Computed values

According to r2SCAN, tetragonal (P42/nmc) HfO2 with Sn on 6.25% of the cation sites and uncompensated vacancies on 1.56% of the O sites (stress-free, one quasi-random Hf30Sn2O63 cell) (remark: the same calculation in r2SCAN+rVV10 missed its lab check; the tetragonal cell is distorted, and is tetragonal only on average) has an energy relative to the polar Pca21 phase of 49.5 meV per formula unit.
At the LC-ωPBE level, the •Si≡O3 defect near the interface of SiO2 on Si-strained Si0.5Ge0.5(001) (3.6 Å into the amorphous SiO2 from interface 2, total charge 0, reaction: Si• + H2 → Si-H + H) (remark: one path at one site in one model; the same calculation in HSE06 missed its lab check) shows an energy of the initial state relative to the neutral dangling bond alone and H2 in the gas of 0.04 eV, an energy of the transition state relative to the neutral dangling bond alone and H2 in the gas of 0.56 eV, an energy of the final state relative to the neutral dangling bond alone and H2 in the gas of 0.29 eV and a reaction energy from separated reactants to separated products of 0.26 eV.
At the ωB97M-V//ωB97X-D3(BJ) level, gaseous Rh(MeCp)(cod) (name: (1,5-cyclooctadiene)(methylcyclopentadienyl)rhodium) (remark: not checked against measurements; the ion is at best metastable) shows an adiabatic electron affinity of -0.30 eV and an anion vertical detachment energy of 0.24 eV.
According to ωB97M-V//ωB97X-D3(BJ), the gas-phase dissociation ZnMe(dmae)⁺ (rearranged) → ZnMe⁺ + dmae (dmae: 2-dimethylaminoethoxo) (remark: not checked against measurements) has a dissociation energy at 0 K of 3.78 eV.
At the transition-state theory on r2SCAN+rVV10 level, MoCl5 adsorbed on native oxide of Co metal (wurtzite CoO(0001) model, 5.7 bridging OH groups per nm²) (10 Pa gas pressure, 1.40 nm² cell) (remark: not checked against measurements; includes a rearrangement of the surface) shows a log10 of the equilibrium fractional coverage by the intact molecule, ignoring reactions (250 °C) of 0.0.
At the LAK ΔSCF on r2SCAN geometries level, an O atom (neighbours Zn at 1.96 Å (which has 4 O), Zn at 1.98 Å (4 O), In at 2.25 Å (5 O), In at 2.29 Å (6 O); 2.46 Å from the defect) at interstitial H (charge -1; as H on metal; nearest metals Zn at 1.6 Å, In at 2.1 Å, Ga at 2.7 Å, Zn at 2.8 Å and In at 3.2 Å) in amorphous indium gallium zinc oxide with an atomic ratio of In:Ga:Zn = 2:1:1 (remark: not checked against measurements; a learned potential made the glass; usually not the lowest form at this charge; without the cell's charged background, about 0.2 eV higher per unit of positive charge) shows a core-level O 1s binding-energy shift (relative to its element's mean in the defect-free film) of -0.36 eV.
According to PBEsol, Ba-alloyed SrTiO3 perovskite with 3 Ba on the Sr sublattice per 4 formula units (lowest arrangement found, (001) film clamped to the lattice of LaNiO3, space group P4mm, pseudocubic axes a ≤ b, single domain at 0 K and fixed strain) (remark: the same calculation in r2SCAN+rVV10 missed its lab check; for one orientation of the dopants; the cell is polar, so this may be a frozen ferroelectric's response; omits the quantum motion that keeps real SrTiO3 non-polar) has a mean static permittivity of 37.0, a static permittivity normal to the film of 18.4, a static permittivity along a of 46.2, a static permittivity along b of 46.2 and a static permittivity along c of 18.4.
According to optB88-vdW//rev-vdW-DF2, NO adsorbed on Si-terminated tetragonal WSi2(112) (remark: the same calculation in rev-vdW-DF2 missed its lab check; the surface itself rearranges) has an adsorption energy (negative if bound) of -2.71 eV and a formation energy (against NH3(g), H2O(g) and H2(g)) of 1.39 eV.